pristine Co(0001), ordered monolayer of the carboxylic acid C13H26O2 (R-COOH → RCOO* + ½ H2, R = dodecyl), 1-molecule cell, 3.81 molecules/nm² | optB88-vdW on rev-vdW-DF2 geometries (remark: this kind of calculation missed its lab check; such changes were mostly too negative; noisy by about 0.05 eV) | work function shift ΔΦ on coating -1.37 eV
Si(110) slab with one H adsorbed on each Si atom of the top layer, reaction Si-H* + BuSH → Si-SBu* + H2 (BuSH = butanethiol), 1.25 nm² periodic slab, gas held at 10 Pa | transition-state theory on optB88-vdW//r2SCAN+rVV10 (remark: r2SCAN+rVV10 missed its lab check on sticking probabilities; with estimated vibrations) | common logarithm of the net per-site reaction rate in s⁻¹ at 150 °C, competition from other reactions ignored -15.6 | common logarithm of the net per-site reaction rate in s⁻¹ at 250 °C, competition from other reactions ignored -12.7 | common logarithm of the net per-site reaction rate in s⁻¹ at 350 °C, competition from other reactions ignored -10.7 | common logarithm of the net per-site reaction rate in s⁻¹ at 450 °C, competition from other reactions ignored -9.3
the Pd adatom on Pd-terminated Fe2P-type Pd2Si(11-20), ideal cut, lowest-energy termination | GGA-PBEsol (remark: not checked against measurements; this ideal face wouldn't be stable in equilibrium; the crystal distorts easily, so it may depend on the cell) | E_f,eff (300 °C, stoichiometric bulk reference) 0.04 eV
Au in Fm-3m, bismuth on the gold sublattice at the γus configuration for (111) slip by 1/6[11-2] | RPBE on r2SCAN geometries (remark: not checked against measurements) | segregation energy at the site closest to the fault plane (negative = bound) -0.131 eV
gaseous Rh(PMe3), name: (trimethylphosphine)rhodium | CCSD(T)//ωB97X-D3(BJ) (remark: not checked against measurements) | first vertical ionization energy 6.42 eV | adiabatic ionization potential 6.26 eV
HfCl4 adsorbed on α-cristobalite SiO2(101) with 2.4 OSiMe3 and 2.4 OH per nm², coverage 0.61 per nm², intact | CCSD(T)-corrected RPA+rSE//r2SCAN+rVV10 (remark: not checked against measurements; distant slab atoms move, so it may depend on the cell's size; one of several forms of this termination) | adsorption energy (negative if bound) -0.96 eV
Al2 Cu1 in I4/mcm, vacancy-mediated migration of Zn, occupying the Al lattice site, associated with a missing Al atom | optB86b-vdW on r2SCAN geometries (remark: not checked against measurements; activation energies built on it missed their lab check) | migration energy in the (110) plane 0.65 eV | upper limit on the migration energy for diffusion in all three dimensions 0.84 eV | energy of the highest solute–vacancy exchange transition state above the lowest-energy solute–vacancy pair 0.47 eV
Σ25 (710)[001] symmetric tilt grain boundary in bcc Mo | r2SCAN + Landauer transport (remark: this method missed its lab check) | resistance–area product (RA) 0.460 fΩ m² | mean reflection coefficient for electrons 36.2 % | Landauer conductance per unit area 0.7871 ×10¹⁵ S/m²
CH3CCHCCH* → CH3CCHC* + CH* on Ni/Si-terminated NiSi(111) | harmonic transition-state theory on RPBE//rev-vdW-DF2 | log₁₀ of the forward rate constant kf (s⁻¹) at 200 °C -2.9 | log₁₀ of the forward rate constant kf (s⁻¹) at 300 °C 0.0 | log₁₀ of the forward rate constant kf (s⁻¹) at 400 °C 2.0 | base-10 logarithm of the per-site reverse rate constant in s⁻¹ at 300 °C and unit coverages 1.0
bare Ru(0001) surface, tetrakis(dimethylamido)hafnium adsorbed on a full inhibitor layer of ethanethiol (bound by EtSH → C2H5S* + ½ H2; 6.3 per nm²), in-plane cell area 1.57 nm² | optB88-vdW//r2SCAN+rVV10 (remark: not checked against measurements) | energy of molecular adsorption, with negative values meaning bound -0.78 eV
monoclinic (P21/c) ZrO2 with La on 6.25% of the cation sites and compensating vacancies on 1.56% of the O sites, clamped to the polar phase's (111) plane at +3% biaxial strain, in its own lowest orientation, one quasi-random Zr30La2O63 cell | LDA (remark: not checked against measurements) | pseudocubic lattice parameter, shortest axis 4.986 angstrom | intermediate pseudo-cubic cell parameter 5.134 angstrom | largest of the three pseudocubic cell lengths 5.340 angstrom
dissociation of MoO(NH2)Cl4* into MoOCl4* and NH2* on Mo/N-terminated β-Mo2N(001) | harmonic transition-state theory on RPBE//rev-vdW-DF2 (remark: the barrier may be too low, as DFT didn't follow the whole path) | log₁₀ of the forward rate constant kf (s⁻¹) at 200 °C 7.2 | log₁₀ of the forward rate constant kf (s⁻¹) at 300 °C 8.1 | log₁₀ of the forward rate constant kf (s⁻¹) at 400 °C 8.8 | base-10 logarithm of the per-site reverse rate constant in s⁻¹ at 300 °C and unit coverages -12.0
noncentrosymmetric orthorhombic Pca2₁ polymorph of ZrO2, ε_biax = -1%, (011) film, monodomain, axes: 1 long, 3 along P (P = 0 in fluorite) | r²SCAN (remark: not checked against measurements) | effective piezoelectric coefficient d33,f of a clamped film along the film normal -1.41 pm/V
Ga1 In1 O4 Zn1 in P2/m, Ga-site Ir, Ga and Zn ordered in rows, charge +3, spin 1/2, about Cs symmetry, nucleus: In with 6 O at 2.15 to 2.23 Å, 4.87 Å from the atom with the most spin | HSE (remark: the isotropic part lacks core polarization) | principal ¹¹⁵In hyperfine coupling constant of smallest magnitude -12.6 MHz | A(¹¹⁵In) principal value (second largest in magnitude) -12.6 MHz | ¹¹⁵In HFC tensor principal value of greatest magnitude -13.1 MHz
gaseous IrF(CO), name: carbonylfluoroiridium | B2GP-PLYP-D3(BJ)//ωB97X-D3(BJ) (remark: not checked against measurements) | first vertical ionization energy 10.28 eV | adiabatic ionization potential 9.81 eV | electron affinity (vertical) 3.09 eV | EA_ad 3.27 eV | anion vertical detachment energy 3.39 eV
the aqueous cleavage of the In-P bond of InCl2(H2O)-PH2 (a cluster model of InP) by HBr, 3 further explicit waters, etchant at 1 mol/L, its parts already together, a path on which the metal first binds the new group | LC-ωPBE-D3(BJ)/SMD//B3LYP-D4 (remark: this method missed its lab check; includes the metal's uptake of water; the metal may hold too few waters) | ΔG(separated reactants → reactant complex) at 25 °C 14.2 kJ mol⁻¹ | free energy of the In–Br bond-forming transition state TS1 relative to the isolated reactants at 25 °C 26.5 kJ mol⁻¹ | G_rel of the 1st intermediate (intact bond, new metal-bound group other than H2O, T = 25 °C, referenced to separated reactants) -17.4 kJ mol⁻¹ | Gibbs free energy of the second transition state (H transfer) relative to the separated reactants at 25 °C 19.1 kJ mol⁻¹ | ΔG(separated reactants → Int2) at 25 °C, with the bond still intact and a new ligand other than water on the metal -33.1 kJ mol⁻¹ | Gibbs energy ΔG of the In–P bond-breaking transition state TS3 at 25 °C referenced to infinitely separated reactants -21.0 kJ mol⁻¹
amorphous Al2O3 with 7.2 OH per nm², trichloro(propyl)silane adsorbed, 1.11 nm² cell | transition-state theory on rev-vdW-DF2//r2SCAN+rVV10 (remark: not checked against measurements; includes a surface proton's move; one patch of a glass that a learned potential made; the slab has a lower form) | log10 of the first-order rate constant for molecular desorption in s⁻¹ at 150 °C 12.1
polar orthorhombic (Pca21) HfO2 with Gd on 12.5% of the cation sites, Ce on 6.25% of the cation sites and compensating vacancies on 3.12% of the O sites, stress-free, one quasi-random Hf26Gd4Ce2O62 cell, single domain, axis 1 the long one and 3 along the polarization as counted from fluorite | r²SCAN (remark: not checked against measurements; the polar phase is strongly distorted) | d33 piezoelectric coefficient -0.7 pm/V | d31 piezoelectric coefficient -0.6 pm/V | d32 piezoelectric coefficient -1.1 pm/V | d15 piezoelectric coefficient 3.1 pm/V | d24 piezoelectric coefficient 7.7 pm/V | clamped-film piezoelectric coefficient d33,f along c -1.21 pm/V
a Ge dangling bond (backed by three O) near the interface of GeO2 on Ge(001), 3.7 Å into the amorphous GeO2 from interface 2, total charge 0, reaction: Ge-H + H′2 → Ge-H′ + HH′ | r2SCAN+rVV10 (remark: one path at one site in one model; the products have a lower arrangement; not checked against measurements) | E_final − [E(isolated neutral passivated site) + E(H2, gas)] 0.14 eV
amorphous oxide with a metal composition of In:Ga:Zn = 10:1:1, O vacancy (charge +2) | r²SCAN (remark: not checked against measurements; a learned potential made the glass; without the cell's charged background, about 0.2 eV higher per unit of positive charge; with the core hole its sign may differ; some sites aren't minima in HSE06; some sites include a lasting rearrangement of the glass) | initial-state O 1s binding energy shift (averaged over O atoms within 4 Å of the defect, relative to the same atoms in the defect-free structure, mean of 16 sites) 0.17 eV | initial-state ΔEB(O 1s) (mean for the defect's O neighbors within 4 Å, referenced to the same atoms in the defect-free cell, lowest of 16 sites) -0.01 eV | ΔBE(O 1s) (initial state, with defect minus without for the same atoms, mean over O at r ≤ 4 Å from the defect, max over 16 sites) 0.41 eV
ZrCp(NMe2)3 adsorbed on AlN(0001), with NH2 on three in four of the top Al atoms and NH3 on the rest, associative (non-dissociative) adsorption at 1.00 nm⁻² | rev-vdW-DF2//r2SCAN+rVV10 (remark: not checked against measurements; the slab has an unscreened polarization field) | adsorption energy (negative if bound) -0.69 eV
beta-Ga2O3, Ga-site Cr, Wyckoff position 4i, 6-fold coordinated by O, average bond length 2.00 Å | HSE (remark: this method missed its lab check on levels) | ZPL of the conduction-band-to-defect transition (initial charge state +1) 3.01 eV | Franck–Condon shift for electron capture at charge +1 0.98 eV | mean phonon energy ħω for electron capture at q = +1 86 meV | lower-bound estimate of the Huang–Rhys parameter S for electron trapping in charge state +1 11.5 | classical electron capture barrier ΔEb (initial charge +1) 1.04 eV | emission peak energy for radiative electron capture in charge state +1 2.02 eV
reaction Ir(MeCp)(cod)* → Ir(cyclo[CCH2CH2CHCHCH2CH2CH])(MeCp)* + H* on Ir(111) precovered with 1.2 (MeCp) per nm², 1.61 nm² cell, cod: 1,5-cyclooctadiene | optB88-vdW//rev-vdW-DF2 (remark: the same calculation in rev-vdW-DF2 missed its lab check on clean surfaces' barriers; the barrier may be too high, as the path starts above the reactants' lowest state; it binds differently on the clean surface; the clean surface's value is doubtful) | transition-state destabilization relative to the clean surface, both energies referenced to the gas (positive = less stable) 0.50 eV
ferroelectric orthorhombic HfO2, H-vacancy pair (H(i)–V(O)), charge +1, at a 3-fold site of O, C1 symmetry, atom: the defect's H, with 3 Hf and 2 O as neighbours | r²SCAN (remark: the H fills the vacancy) | largest principal self-force constant with all other atoms frozen 6.24 eV/Å² | second-largest eigenvalue of the single-atom Hessian (all other atoms frozen) 3.41 eV/Å² | on-site IFC (softest axis, other atoms fixed) 2.33 eV/Å² | harmonic zero-point energy difference (H minus D) 55 meV